First-principles data

DFT-LDA gives zinc tin antimonide (ZnSnSb2) [No. 122] (remark: doubtful: it includes the strain energy of another functional's geometry) a heat of formation of -0.02 eV per atom.
PET-OMAD-S (machine-learned potential) gives Ti6HfAl [P-6m2] (1 + 1 superlattice) a heat of formation of -0.07 eV per atom.
HSE06 hybrid DFT gives RuAlTi [No. 47] (1/1 SL) a volume per atom of 14.3 Å³/atom.
GGA-PBEsol predicts that MnFeNi4Ga2 [P4/mmm] has a unit-cell parameter a of 3.682 Å, a c-axis length of 6.753 Å, a theoretical density of 8.795 g/cm^3, a nearest-neighbor distance averaged over all atoms of 2.496 Å and an average distance from Ga to its 12 nearest neighbors of 2.533 Å.
HSE06 hybrid DFT predicts that NaNbO3 [Pm-3m] has a heat of formation of -2.62 eV per atom. When NaNbO3 (orthorhombic, Pbcm) is measured, the formation enthalpy is -1287 kJ/mol, or -2.668 eV/atom (298 K).
r2SCAN meta-GGA gives HgGeSb2 [No. 122] a volume per atom of 31.5 Å³/atom.
HSE06 hybrid DFT predicts that Ag4CaBa [No. 47] (1/1 SL) (remark: doubtful: it includes the strain energy of another functional's geometry) has a heat of formation of -0.22 eV per atom.
GGA-PBEsol gives SrCaAg2AsP [P3m1] (1 + 1 superlattice) a heat of formation of -0.77 eV per atom.
r2SCAN meta-GGA predicts that AlZn2Rh4Ti [No. 123] has a volume per atom of 13.5 Å³/atom.
r2SCAN meta-GGA gives YInAl2 [P4/mmm] a density of states N(E) averaged over approximately E_F ± 0.4 eV of 0.325 states/eV per atom.
DFT-LDA predicts that Al2Ni2Pd2TiHf [No. 115] (1/1 SL) has a density of states N(E) averaged over approximately E_F ± 0.4 eV of 0.651 states/eV per atom.
r2SCAN meta-GGA predicts that Nb2KCsN4 [No. 216] (remark: doubtful) has a m_h* (harmonic average over directions) of 0.510 m_0.